First-principles data

crystal; symmetry; functional; mean free path of conduction electrons at 300 K with the r2SCAN meta-GGA [nm]
CaTaN2; R-3m; phonons alone in r2SCAN, at 300 K; 1.9